trigonal NaCoGaF<sub>6</sub> [P-31c] by r²SCAN+U → average Na Bader charge 0.92 e, average Co Bader charge 1.55 e, average Ga Bader charge 2.19 e, average F Bader charge -0.78 e
La2Co4Ge3Sb [P4mm] by r2SCAN meta-GGA → Ge 4s orbital occupancy per atom 1.4, centre of gravity of the occupied Ge 4s states with respect to the Fermi energy -9.07 eV, Ge 4p orbital occupancy per atom 3.0, centre of gravity of the occupied Ge 4p states with respect to the Fermi energy -3.24 eV, Sb 5s orbital occupancy per atom 1.5, centre of gravity of the occupied Sb 5s states with respect to the Fermi energy -10.26 eV
monoclinic Ca<sub>2</sub>CoIrO<sub>6</sub> [P2<sub>1</sub>/c] by r²SCAN+U → maximum spin moment within an atomic sphere 2.60 μB, E(best non-AM order) − E(best AM order) -21 meV per magnetic atom
SrCuGaAl [R3m] by r2SCAN meta-GGA → width of the energy range where the principal components of Re ε differ in sign 0.00 eV, interband ε<sub>2</sub> averaged over 800–2500 nm 22
tetragonal Ta<sub>5</sub>Nb<sub>4</sub>Ru [P4/mmm] by r2SCAN meta-GGA → C11 288 GPa, C12 177 GPa, C13 155 GPa, C33 287 GPa, C44 54.9 GPa, C66 58.0 GPa
monoclinic Rb<sub>6</sub>Au<sub>2</sub>OBr<sub>2</sub> [C2/m] by r²SCAN+rVV10 → atomic volume 39 Å³ per atom
orthorhombic Dy<sub>2</sub>TiO<sub>5</sub> by r2SCAN meta-GGA → modulus of elasticity in shear 73.1 GPa, E 189 GPa, Poisson ratio 0.29, mass per unit volume 7.04 g/cm3, K 151 GPa, universal elastic anisotropy index 0.21
Ba2La2MnW2O12 [R-3m] by r²SCAN+U → mean Bader atomic volume of barium 22.0 Å3, mean Bader atomic volume of lanthanum 18.2 Å3, mean Bader atomic volume of manganese 8.7 Å3, mean Bader atomic volume of tungsten 8.5 Å3, mean Bader atomic volume of oxygen 12.7 Å3
orthorhombic Sc<sub>2</sub>Mn<sub>3</sub>Co [Cmcm] by r2SCAN meta-GGA → ρ × λ (worst axis) 26.3 ×10⁻¹⁶ Ω m², spin polarization of the current 12 %
AlSnIrO6 [P-31c], 119Sn Mössbauer spectrum by r2SCAN meta-GGA → Sn isomer shift δ (vs. CaSnO<sub>3</sub> or SnO<sub>2</sub>) 0.17 mm/s, quadrupolar splitting for Sn 0.20 mm/s, electric field gradient V<sub>zz</sub> at Sn -2.37 ×10²¹ V/m², electric field gradient asymmetry η at the tin nucleus 0.00
monoclinic Sc<sub>6</sub>GeTe<sub>3</sub>Se<sub>2</sub> [C2/m] by r2SCAN meta-GGA → Te 5s orbital occupancy per atom 1.7, centre of gravity of the occupied Te 5s states with respect to the Fermi energy -12.53 eV, Te 5p orbital occupancy per atom 4.7, centre of gravity of the occupied Te 5p states with respect to the Fermi energy -4.14 eV, Se 4p orbital occupancy per atom 4.7, centre of gravity of the occupied Se 4p states with respect to the Fermi energy -5.17 eV
cubic Ca<sub>3</sub>Cu<sub>4</sub>Al<sub>4</sub> [I-43m] by r2SCAN meta-GGA → size of the Cu NMR quadrupolar coupling C<sub>Q</sub> 13.2 MHz, maximum copper nuclear quadrupole resonance (NQR) frequency 6.61 MHz, electric field gradient V<sub>zz</sub> at Al -0.28 ×10²¹ V/m², electric field gradient asymmetry η at the aluminum nucleus 0.00, size of the Al NMR quadrupolar coupling C<sub>Q</sub> 0.979 MHz, maximum aluminum nuclear quadrupole resonance (NQR) frequency 0.294 MHz
monoclinic KAgCo<sub>2</sub>Cl<sub>6</sub> [C2/c] by r²SCAN+U+rVV10 → formation energy from the elements -1.2 eV atom⁻¹
monoclinic RbLiPbI<sub>4</sub> [P2<sub>1</sub>/m] by r²SCAN+rVV10 → Rb 4p orbital occupancy per atom 6.0, mean energy of the filled rubidium 4p states measured from the valence band edge -10.09 eV, Pb 6s orbital occupancy per atom 2.0, mean energy of the filled lead 6s states measured from the valence band edge -6.96 eV, Pb 6p orbital occupancy per atom 1.5, I 5p orbital occupancy per atom 5.5
tetragonal Ir<sub>3</sub>ZnGa<sub>2</sub> [P4/mmm] by r2SCAN meta-GGA → ε<sub>1</sub> at 633 nm 2.5, ε″(633 nm) 15
YCrF7 [P21/c] by r²SCAN+U → mean Bader atomic volume of yttrium 11.8 Å3, mean Bader atomic volume of chromium 6.3 Å3, mean Bader atomic volume of fluorine 14.1 Å3